Computed values

rev-vdW-DF2//r²SCAN+rVV10 predicts that the reaction O-InMe(dmp)* + H2O → O-In(OH)(dmp)* + CH4 (co-reactant's ligand exchange; following O-H* + InMe2(dmp) → O-InMe(dmp)* + CH4; the grafted In is bonded to one O and one OH of the surface; dmp = 3-dimethylaminopropyl) on hydroxylated bixbyite In2O3(111), with 3.4 bridging OH per nm² (1.78 nm² cell) (remark: r2SCAN+rVV10 missed its lab check on barriers; a higher saddle may lie on the way; the barrier may be largely the molecule's release from another site; the saddle covers only part of the step) has an activation barrier (from the adsorbed state) of 1.34 eV, a transition-state energy (relative to the separated reactants) of 0.35 eV and a reverse barrier (from the adsorbed products) of 1.32 eV.

r²SCAN+rVV10 with HSE06 band edges predicts that Gd on Al's site in AlSb (F-43m) (remark: spin-orbit coupling matters here, and is left out; a charge may not be stable; 4f levels left out) has a transition level above valence band (0/-1) of 1.74 eV and a transition level below conduction band (0/-1) of 0.01 eV.

ωB97M-V/SMD//B3LYP-D4 with no outer waters predicts that aqueous [Rh(C2H3N3)(OH)(H2O)4]²⁺ (octahedral, singlet, ligand bound by 1 ring N, protonated at ring N; ligand, in any protonation state: 1,2,4-triazole) has an intrinsic atomic orbital charge on Rh of 1.34 e, an intrinsic atomic orbital charge on the 1,2,4-triazole ligand of 0.40 e, a mean intrinsic atomic orbital charge per water ligand of 0.20 e, an intrinsic atomic orbital charge on the hydroxide ligand of -0.52 e and an intrinsic atomic orbital charge on the most positive H of 0.449 e.

r²SCAN+rVV10 gives Sb/Cu(110) (single adatom) (remark: not checked against measurements) an adsorption energy from the free atom (negative if bound) of -4.236 eV.

r²SCAN-D4/SMD//B3LYP-D4 predicts that the aqueous reaction NH2OH + H16OSi10 (SMILES O[SiH]1[SiH]2[SiH2][SiH]3[SiH2][SiH]([SiH2]2)[SiH2][SiH]1[SiH2]3) → H19NO2Si10 (SMILES NO[SiH](O)[SiH]1[SiH2][SiH]2[SiH2][SiH2][SiH2][SiH]([SiH2]2)[SiH2]1) (undissociated species, c = 1 mol/L, pure H2O as implicit solvent only) (remark: checked against only a few measurements) has a Gibbs energy of reaction at 25 °C of -47.2 kJ/mol.

r²SCAN+rVV10 gives 1T-HfS2 monolayer, free-standing, with one top-side S point vacancy and one Re atom (remark: this method missed its lab check) a binding energy (at its deepest site, against the free atom, positive if bound) of 4.91 eV, an energy relative to the free atom (at the transition state for passing through) of -2.82 eV, an energy relative to bulk Re (at its deepest site) of 3.05 eV, an energy relative to bulk Re (at the transition state for passing through) of 5.14 eV, an energy relative to an adatom on the pristine sheet (at its deepest site) of -1.07 eV and an energy relative to an adatom on the pristine sheet (at the transition state for passing through) of 1.02 eV.

rev-vdW-DF2 predicts that iodine-assisted abstraction BH3* + I* → BH2* + HI* on Mo(321) precovered with 6.3 I per nm² (surface cell area 1.11 nm²) (remark: this method missed its lab check on clean surfaces' barriers; the barrier may be too high, as the path starts above the reactants' lowest state; the layer rearranges into a higher form than its reference, and a lower one may exist) has an activation barrier from the separately adsorbed reactants of 2.21 eV and an energy of the transition state less that on the clean surface, both relative to the gas of 1.20 eV.

PBEsol on HSE06 geometries predicts that Mn on Si's site in zinc-blende SiGe (F-43m) (an ordered alloy, charge -2, spin 5/2, about Td symmetry, nucleus: Mn with 4 Ge at 2.46 Å, part of the defect and with the most spin) has a net spin on the atom (in its Voronoi cell) of 4.117 electrons.

DFT (PBEsol) gives transport of a substitutional Cr atom with an accompanying vacancy on the Al sublattice along the Σ3 (111)[1-10] symmetric tilt grain boundary of CsCl-prototype IrAl (remark: not checked against measurements) a segregation energy from the same defect in bulk IrAl (negative if bound) of 1.51 eV.

DFT (r2SCAN) gives Be on Ga's site next to interstitial H in CuAu-I ordered InGaAs2 (P-4m2) (In and Ga in alternate (001) planes (the real alloy is mostly random), charge 0, Cs symmetry, atom: the defect's Be, with 1 H and 3 As as neighbours) (remark: the cell may be too small) an on-site force constant (stiffest axis, with all other atoms held) of 8.43 eV/Å², an on-site force constant (middle axis, with all other atoms held) of 7.82 eV/Å² and an on-site force constant (softest axis, with all other atoms held) of 2.39 eV/Å².

LAK on r²SCAN geometries gives P-4m2 InAlP2 doped with 1.4×10^21 cm^-3 S on P sites (6.25% substitution) (ordered-alloy model without spin-orbit coupling, periodic arrangement of neutral dopant atoms, undoped bulk r2SCAN cell dimensions) (remark: not checked against measurements) a shift of the valence band edge on doping (aligned at the host's cores) of -0.107 eV, a spectral weight kept by the valence band edge of 94 %, a share of the valence band edge on S of 1.8 %, a shift of the conduction band edge on doping (aligned at the host's cores) of -0.072 eV, a spectral weight kept by the conduction band edge of 88 % and a share of the conduction band edge on S of 4.6 %.

r²SCAN+rVV10 predicts that a Hf atom (bonded to 4 N, and to O of the surface) of intact adsorbed Hf(NMe2)4 on a-Si2N2O with 1.7 NH2/nm², 3.4 OH/nm² and 3.4 NH/nm² (areal coverage of 0.85 per square nanometer) (remark: one small patch, and a learned potential made the glass; the surface is metastable, as it has a lower form) has a shortest bond length Hf-N of 2.03 Å, a longest bond length Hf-N of 2.10 Å, a bond length Hf-O (to the surface) of 2.69 Å and a height above the adsorbate-free surface's top heavy atom of 1.5 Å.